Computed values

| crystal | space group | functional | result | lab value |
|---|---|---|---|---|
| Ti25Mo5N29 | P4/m | DFT (PBEsol) | density ρ 6.19 g/cm3; ΔE vs. competing phases 32 meV per atom; DOS at EF 0.42 per eV per atom | - |
| monoclinic SrNb2O6 | - | DFT (r2SCAN) | density ρ 5.14 g/cm3; ΔE vs. competing phases -32 meV per atom; energy of cohesion 6.65 eV/atom | density 5.11 g/cm³ (monoclinic, 298 K) |